{"formula": "HfO2:In,Ta (12.5 and 12.5 cat%, respectively) in the monoclinic P21/c phase", "case": "stress-free, one quasi-random Hf24In4Ta4O64 cell", "xc": "HSE06 hybrid DFT", "direction-averaged clamped-strain static permittivity": 18.1, "smallest principal static relative permittivity, strain-clamped": 14.9, "ε2^S (static, ε1^S ≤ ε2^S ≤ ε3^S, principal values)": 18.9, "greatest principal value of the static relative permittivity tensor at zero strain change": 20.5}
{"formula": "polar orthorhombic Hf0.5Zr0.5O2 (space group 29) with a cation-site Ge fraction of 6.25%", "case": "(111) film at +2% biaxial strain, one quasi-random Hf15Zr15Ge2O64 cell, single domain, axis 1 the long one and 3 along the polarization as counted from fluorite", "xc": "r²SCAN+rVV10", "frozen-ion elastic constant C33 [GPa]": 433}
{"formula": "gaseous TiCp2Cl2⁺", "case": "doublet, cation of: dichlorobis(cyclopentadienyl)titanium", "xc": "ωB97X-D3(BJ)", "Ti partial atomic charge (Hirshfeld) [e]": 0.32, "sum of Hirshfeld atomic charges over each C5H5 ligand [e]": 0.45, "net charge on each Cl atom from Hirshfeld population analysis [e]": -0.12, "spin population (Hirshfeld) of the titanium atom": -0.03, "Hirshfeld spin population on each cyclopentadienyl ligand": 0.42, "Hirshfeld spin population on each Cl atom": 0.10}
{"formula": "bare Cu(111) slab", "case": "Ga atom (bonded to Cl, and to 3 Cu of the surface) of intact adsorbed GaCl, coverage 1.14 per nm²", "xc": "RPBE ΔSCF on r²SCAN+rVV10 geometries", "remark": "not checked against measurements", "ΔEB(Ga 2p3/2) relative to Cl-bonded Ga in GaCl gas with the surface's pre-adsorption work function added [eV]": -3.72}
{"formula": "monoclinic HfO2", "sg": "P21/c", "case": "interstitial Mo, net spin 1 μB at charge +3 and 2 μB at charge +2, in a metastable form at charge +2", "xc": "HISS", "remark": "a lower electronic state was found; such barriers missed their lab check, and real ones can be far lower", "classical activation energy for electron capture at charge +3, from the CC diagram [eV]": 0.91, "Marcus electron-capture barrier, q = +3 [eV]": 0.32}
{"formula": "metal-insulator-metal stack (amorphous SiO2, TiN(001) electrodes, O excess of 1.7 atoms/nm²)", "case": "Ti atom (bonded to 4 N at 2.08 to 2.12 Å; 2.1 Å from the defect's centre; 2.1 Å into the electrode from the electrode's outer plane) at an N vacancy (4.2 Å into the electrode from the electrode's outer plane) in a stack", "xc": "PBEsol ΔSCF on r²SCAN geometries", "remark": "atoms' shifts narrowly missed their lab check; one small model of the interface", "Ti 2p3/2 binding energy relative to the Fermi level, calibrated to one measured line [eV]": 454.90, "Ti 2p core-level shift relative to the mean binding energy inside the defect-free electrode [eV]": -0.64, "initial-state component of the Ti 2p binding-energy shift, referenced to the average peak position inside the electrode in the defect-free structure [eV]": -0.59, "screening term of ΔBE(Ti 2p) vs. avg. BE inside the electrode without the defect [eV]": -0.05}
{"formula": "parallel bilayer of CdI2-type CaCl2 on InSe with its upper layer shifted 7/12 of the cell's long diagonal from AbbA AbC stacking", "case": "sites lettered from the bottom, anions in capitals, strained to a common lattice, AbbA BcA is at 1/3", "xc": "r²SCAN+rVV10", "remark": "not checked against measurements", "energy measured from the AbbA BcA stacking sequence [meV per unit cell]": 6.66, "vertical distance between the nearest atomic planes of adjacent layers [Å]": 3.149, "change in electrostatic potential from the bottom vacuum to the top vacuum [mV]": 52.6}
{"formula": "gaseous LaH2(NH2)", "case": "name: amidodihydridolanthanum", "xc": "binary-encounter-Bethe (BEB) theory on Hartree-Fock orbitals with an ωB97M-V threshold", "remark": "not checked against measurements; Hartree-Fock's electronic state may differ from DFT's", "electron-impact TICS at 70 eV [Å²]": 9.73, "electron-impact TICS at 100 eV [Å²]": 9.14, "electron-impact TICS at 200 eV [Å²]": 6.94, "electron-impact TICS at 500 eV [Å²]": 3.95, "electron-impact TICS at 1000 eV [Å²]": 2.36}
{"formula": "the transition state for diffusion of F into the Al/Ir-terminated IrAl(110) surface", "case": "2.0 F atoms/nm², between its most stable site up to 2.15 Å deep and that 2.15 to 4.3 Å deep", "xc": "rev-vdW-DF2", "lower of the two F vibrational frequencies perpendicular to the path (host atoms fixed) [cm⁻¹]": 395, "higher frequency of the two F modes orthogonal to the reaction coordinate in a rigid host [cm⁻¹]": 643}
{"formula": "Ge(110) surface covered with adsorbed chlorine", "case": "reaction P(SiH3)3(g) + Cl* → P(SiH3)2* + SiH3Cl(g) (exchange with a surface group; the two bonds swap partners) at a surface Ge atom, 1.36 nm² cell", "xc": "ωB97M-V//r²SCAN+rVV10 with a CCSD(T) cluster correction", "remark": "not checked against measurements; includes the strain of a crowded layer", "forward reaction barrier from the adsorbed state [eV]": 2.41, "transition state energy with respect to the isolated reactants [eV]": 1.96, "reverse barrier from the adsorbed products [eV]": 0.37}
{"formula": "low-density amorphous InGaZnO4 (5.24 g/cm³)", "case": "O atom (bonded to 2 Ga and 1 Zn; 2.78 Å from the defect) at an O vacancy (charge 0; the missing O was bonded to 1 In, 1 Ga and 1 Zn; nearest metals Ga at 1.5 Å, In at 1.9 Å, Zn at 3.0 Å, Zn at 3.4 Å and Zn at 3.7 Å)", "xc": "r2SCAN meta-GGA", "remark": "not checked against measurements; a learned potential made the glass; with the core hole its sign may differ", "initial-state O 1s core-level shift (CLS) from the mean O binding energy in the defect-free film [eV]": -0.02, "O 1s binding energy shift without final-state effects, relative to the same atom in the absence of the defect [eV]": 0.17}
{"formula": "CH3C(CH)OH* → CH3C(CH)O* + H* on Ir(111)", "xc": "rev-vdW-DF2", "O-H separation at the saddle point for the dissociating bond [Å]": 1.42, "magnitude of the TS imaginary frequency with the slab atoms held fixed [cm⁻¹]": 625, "net Bader charge of the adsorbate at the transition state [e]": -0.13, "zero-point vibrational energy correction to the forward reaction barrier [eV]": -0.24}
{"formula": "AlMe3 adsorbed on fluorinated bixbyite In2O3(111), with 3.4 bridging F per nm²", "case": "coverage 0.56 per nm², reacted: split into AlC2H6 (on F) and CH3 (on O), 1 Al-C bond opened", "xc": "rev-vdW-DF2//r²SCAN+rVV10", "remark": "not checked against measurements; electrons probably enter the slab's conduction band, so it's sensitive to the cell and method; counts from the monomer, though the vapour can be largely dimers; other products may be lower", "E_ads for reactive adsorption from the gas phase (negative if exothermic) [eV]": -2.78}
{"formula": "purple gold (AuAl2)", "sg": "Fm-3m, No. 225", "case": "Au self-interstitial", "xc": "r²SCAN + dilute-defect thermodynamics", "remark": "not checked against measurements", "effective defect formation energy in the stoichiometric compound at low temperature [eV]": 1.49}
{"formula": "trigonal tellurium", "sg": "P3121, No. 152", "case": "Sn on a lattice site", "xc": "DD-RSH-CAM", "remark": "this charge state isn't settled", "d_min(Sn–Te), q = 0 [Å]": 2.90, "displacement of Sn from the lattice site in charge state 0 [Å]": 0.17, "d_min(Sn–Te), q = -1 [Å]": 2.92, "displacement of Sn from the lattice site in charge state -1 [Å]": 0.18, "d_min(Sn–Te), q = -2 [Å]": 2.94, "displacement of Sn from the lattice site in charge state -2 [Å]": 0.19}
{"formula": "hydroxylated α-Al2O3(0001) slab carrying 15.3 bridging OH groups per square nanometer of surface", "case": "surface O atom (bonded to H and 2 Al, and to Hf of the adsorbate; donating 2 H bonds to O; level with the adsorbate-free surface's top heavy atom; one of 3 alike) beside intact adsorbed Hf(OMe)4, coverage 0.73 per nm²", "xc": "r²SCAN+rVV10", "O–H bond length [Å]": 0.98, "shortest O–Al bond [Å]": 1.85, "length of the longest oxygen–aluminum bond [Å]": 1.99, "O(surface)-Hf(adsorbate) bond distance [Å]": 2.38, "shortest donated H-bond distance d(H···O) [Å]": 2.05}
{"formula": "β-Si3N4(0001) with 6.0 OH and 6.0 NH per nm², carrying the product of O-H* + Ru(tmm)(CO)3 → O-Ru(CO)3(tmm·H)*", "case": "reaction Ru(CO)3(tmm·H)* + H2 → Ru(CO)2(tmm·H)(H2)* + CO, 1.50 nm² cell, gas at 10 Pa", "xc": "transition-state theory on r²SCAN+rVV10", "remark": "not checked against measurements; a lower path may exist; the ligand could probably leave far faster unaided; the slab has a lower form", "Arrhenius activation energy for reaction from the adsorbed state (250 °C) [eV]": 1.18, "log10(A / s⁻¹) for the reaction from the adsorbed state at 250 °C": 13.5, "base-10 logarithm of the unimolecular rate constant from the adsorbed state in s⁻¹ at 250 °C": 2.1, "log10(k_−1/s⁻¹) for the reverse step at 250 °C": 10.4, "log10 of the reaction probability at 250 °C": -10.8}
{"formula": "indium gallium oxide (amorphous, 1 In per 2 Ga)", "case": "O atom (bonded to 2 In and 1 Ga; 3.69 Å from the defect) at interstitial H (charge -1; as H on metal; nearest metals Ga at 1.5 Å, Ga at 2.2 Å, Ga at 2.8 Å, Ga at 3.1 Å and Ga at 3.7 Å)", "xc": "LAK on r²SCAN geometries", "remark": "such values missed their lab check; a learned potential made the glass; usually not the lowest form at this charge; includes a lasting rearrangement of the glass", "nuclear quadrupole coupling constant C_Q of ¹⁷O [MHz]": 4.12}
{"formula": "amorphous phase of In-Ga-Zn-O with 1:4:1 cation stoichiometry", "case": "O atom (neighbours Ga at 1.82 Å (which has 4 O), Zn at 1.90 Å (4 O), Ga at 1.92 Å (3 O); 3.29 Å from the defect) at an O vacancy holding one H (charge -1; as H on metal; the missing O was bonded to 1 In and 2 Ga; nearest metals Ga at 1.7 Å, In at 1.8 Å, Ga at 2.3 Å, Ga at 3.2 Å and Ga at 3.3 Å)", "xc": "HSE06 ΔSCF on r²SCAN geometries", "remark": "not checked against measurements; a learned potential made the glass; metals trap two of the electrons, and in HSE06 such forms are almost never as stable as charge +1; without the cell's charged background, about 0.2 eV higher per unit of positive charge", "oxygen 1s core-level binding energy minus its mean value in the film without defects [eV]": -0.63}
{"formula": "clean NiSi(010) surface (indexed in Pnma with b as the shortest axis)", "case": "Ta atom (in Cl3Ta; bonded to 3 Cl, and to Si and 2 Ni of the surface) of reacted TaCl5 (split into Cl3Ta (on Ni and Si) and 2 × Cl (on Si)), coverage 0.89 per nm²", "xc": "r²SCAN+rVV10", "remark": "the thin slab distorts; the surface is metastable, as it has a lower form; other products may be lower", "shortest Ta–Cl bond [Å]": 2.28, "length of the longest tantalum–chlorine bond [Å]": 2.36, "Ta–Si(surf) bond length [Å]": 2.46, "smallest r(Ta–Ni) to a substrate atom [Å]": 2.51, "maximum Ta–Ni bond distance to the substrate [Å]": 2.86, "perpendicular height above the outermost heavy atom of the adsorbate-free substrate [Å]": 2.1}
{"formula": "Mo(110) surface with a 1/2 ML (2×1) oxygen overlayer in threefold sites", "case": "Cl atom (in Cl2HSi; bonded to Si; one of 2 alike) of reacted SiHCl3 (split into Cl2HSi (on O) and Cl (on Mo)), coverage 0.89 per nm²", "xc": "RPBE ΔSCF on r²SCAN+rVV10 geometries", "remark": "not checked against measurements; other products may be lower", "ΔEB(Cl 2p3/2) relative to Si-bonded Cl in SiHCl3 gas with the surface's pre-adsorption work function added [eV]": -1.35}
{"formula": "clean Ru(0001) vs. amorphous SiO2 with 4.1 OH/nm²", "case": "initial uptake of tricarbonyl(trimethylenemethane)ruthenium after the inhibitor 1-hexyne (100 Pa; a layer with a one-molecule gap in each cell wherever it stays), precursor at 10 Pa", "xc": "transition-state theory on rev-vdW-DF2//r²SCAN+rVV10 (no better than guessing on published processes)", "remark": "this method missed its lab check on sticking probabilities; first steps on ideal surfaces, not a film's selectivity; one patch of a glass that a learned potential made; the limits are for a further step that takes 1 s or no time; the reference surface relaxed to a lower form; the slab has a lower form; this approach missed its lab check on selectivity; uptake on Ru(0001) is rough", "lower bound on log10(r_uptake on Ru(0001) / r_uptake on SiO2) at 250 °C": -21.0, "lower bound on log10(r_uptake on Ru(0001) / r_uptake on SiO2) at 350 °C": -17.5, "orders of magnitude by which uptake on Ru(0001) is faster than on SiO2 at 250 °C, upper limit": -18.6, "orders of magnitude by which uptake on Ru(0001) is faster than on SiO2 at 350 °C, upper limit": -13.5}
{"formula": "amorphous Ta2O5 with 4.7 OH per 100 Å² of surface", "case": "reaction Ru(tmm)(CO)3 → Ru(tmm)(CO)2* + CO (Ru(tmm)(CO)3 = tricarbonyl(trimethylenemethane)ruthenium) at a full inhibitor layer of aniline (bound by aniline + OH* → C6H6N* + H2O; 3.9 per nm²), less one molecule per cell,, 1.27 nm² cell", "xc": "optB88-vdW//r²SCAN+rVV10", "remark": "not checked against measurements; one patch of a glass that a learned potential made; the slab has a lower form", "TS energy relative to separated reactants [eV]": 1.08, "transition-state energy relative to the adsorbed state [eV]": 1.85, "inhibitor-induced shift in transition-state energy (inhibited minus uninhibited surface, each at its best site) [eV]": 0.53, "reaction energy from the separated reactants to the adsorbed products [eV]": 0.74, "reaction energy to the fully separated products, referenced to the separated reactants [eV]": 0.93}
{"formula": "In-doped rutile TiO2 with 1 In replacing Ti and 1 interstitial Li per 8 formula units", "case": "lowest arrangement found, stress-free, space group P1", "xc": "r²SCAN+rVV10", "remark": "not checked against measurements", "O weight at the valence band maximum (VBM)": 0.98, "CBM Ti fraction": 0.94, "CBM O fraction": 0.05}